Within r²SCAN, Mg3TeO6 (R-3, no. 148) is found to have a calculated density of 4.47 g cm⁻³, a formation energy with respect to competing phases of -49 meV atom⁻¹ and an E_coh of 4.78 eV per atom. Experimentally, it has a density of 4.47 g/cm³ (rhombohedral Mg3TeO6 type, X-ray density).

Within rev-vdW-DF2, TlBaOBr (P21/m, no. 11) is found to have an atomic volume of 28 Å3/atom.

the −1.5%-strained Pt/Ru(0001) surface at 3000 Pa and 300 °C was studied in RPBE, where its lowest swap energy with the first subsurface layer equals 0.99 eV, its activation energy for O + H equals 0.71 eV and its ΔE‡(OH + H) equals 0.29 eV.

2H-SnS2 was studied in HSE06+D3, where its formation energy equals -0.5 eV per atom. Experimentally, it has a formation enthalpy of -153.6 kJ/mol, or -0.5307 eV/atom (hexagonal, 298.15 K).

Ba2Pd2In (C2/c, no. 15) (compare: mixture) was studied in PBEsol, where its volume calculated with the PBEsol functional equals 26.95 Å3/atom and its PBEsol formation energy equals -0.593 eV per atom.

Within r²SCAN+D4, PtS2 (P21/c, no. 14) is found to have a net magnetic moment μ of 0.0 μB/atom.

Within r²SCAN+rVV10, Th3CO3Se (R3m, no. 160) is found to have a calculated density of 9.39 g cm⁻³, a formation energy with respect to competing phases of 80 meV atom⁻¹ and an E_coh of 7.65 eV per atom.

A (110)-oriented surface of Th (Fm-3m, no. 225) was studied in PBE, where its surface energy γ equals 1.3 J/m².

Within r²SCAN, Nb2Pb2C (P-3m1, no. 164) is found to have a net magnetic moment μ of 0.0 μB/atom.

A (110)-oriented surface of UWO6 (P4, no. 75) was studied in r²SCAN, where its semilocal IP equals 8.94 eV and its EA (semi-local DFT) equals 6.82 eV.

La2PI2 (P-3m1, no. 164) was studied in vdW-DF-cx, where its calculated density equals 5.43 g cm⁻³, its formation energy with respect to competing phases equals -46 meV atom⁻¹ and its electronic DOS g(EF) equals 0.37 per eV per atom.

BiScO3 (R-3, no. 148) was studied in r²SCAN+D4, where its net magnetic moment μ equals 0.0 μB/atom.

antifluorite Na2S (Fm-3m, no. 225) was studied in r²SCAN, where its calculated density equals 1.88 g cm⁻³, its formation energy with respect to competing phases equals -602 meV atom⁻¹ and its E_coh equals 2.98 eV per atom. In experiments on Na2S (Fm-3m), the density is 1.856 g/cm³ (C1) and the cohesive energy is 2.94 eV per atom (heats of formation).

Within our DFT code (PBEsol), silicon with an initial P concentration of 4×10²⁰ cm⁻³ in the top 10 nm and 1×10¹⁸ cm⁻³ background B, after 0.002 s of diffusion at 1250 °C and 4 times the interstitial level is found to have a sheet rho of 375 Ω/sq and an active doping level at the surface of 33.6 10¹⁹ cm⁻³.

Within r²SCAN, SrSnN2 (R-3m) is found to have a net magnetic moment μ of 0.0 μB/atom.

Ba2ScSbO6 (Fm-3m) was studied in r²SCAN, where its modulus of rigidity (G) equals 101 GPa and its elastic modulus equals 248 GPa.

TlScS2 (P63/mmc, no. 194) was studied in r²SCAN+rVV10, where its calculated density equals 5.71 g cm⁻³, its formation energy with respect to competing phases equals -30 meV atom⁻¹ and its E_coh equals 4.79 eV per atom.

Hf2Ir5Au (P4/mmm, no. 123) was studied in r²SCAN, where its formation energy equals -0.8 eV per atom.

PbTaF7 (P-1, no. 2) was studied in r²SCAN, where its calculated density equals 6.75 g cm⁻³, its formation energy with respect to competing phases equals 16 meV atom⁻¹ and its E_coh equals 5.11 eV per atom.

Within r²SCAN+rVV10, half-Heusler VRuSb is found to have a formation energy of -0.3 eV per atom.

Within HSE06, Rb2TiF6 (P-3m1, no. 164) is found to have a calculated bandgap energy of 7.2 eV.

Within HSE06, with the vacuum from r²SCAN+rVV10, the (010) surface of PBr5 (Pbcm) is found to have a HSE06 ionization potential of 6.76 eV and a HSE06 electron affinity of the most stable surface of 3.82 eV.

Within DD-r²SCANH, ScOCl (R-3m, no. 166) is found to have an Eg^dir − Eg (DD-r2SCANH) of 0.85 eV.

Within r²SCAN, NiCuBe2 (Fm-3m, no. 225) is found to have an atomic volume of 9 Å3/atom.

Within PBE, the (311) surface of α-Sn (Fd-3m) is found to have a work function of 4.1 eV. Experimentally, Sn (β (white), I41/amd) has a work function of 4.42 eV (photoelectric).

Sr2Ca(BO3)2 (C2/m, no. 12) was studied in r²SCAN, where its atomic volume equals 13 Å3/atom.

LuYAl2O6 (R3, no. 146) was studied in r²SCAN, where its formation energy with respect to competing phases equals 49 meV atom⁻¹.

Within r²SCAN, Rb2ScInO4 (P-3m1, no. 164) is found to have a calculated density of 5.44 g cm⁻³, a formation energy with respect to competing phases of 4 meV atom⁻¹ and an E_coh of 4.74 eV per atom.

Within r²SCAN+rVV10, a (10-10)-oriented surface of AcAlN2 (P3121, no. 152) is found to have a surface energy γ of 1.9 J/m².

Within Quantum ESPRESSO (PBE, equivalent core), a surface of F–Si–CH2–Si(O)–NH2 dimers strained by −1% is found to have a Si 2p XPS shift of the left-hand atom of 1.50 eV and a shift in 2p binding energy of the Si atom on the right of 1.50 eV.

TmRuSi (P4/nmm) was studied in r²SCAN, where its formation energy equals -0.9 eV per atom.

CN|Ge1Si1Ge4|CN with 20×10¹² electrons per cm² was studied in our DFT code (LDA, rigid bands), where its energy-gap Stark shift equals -135 meV.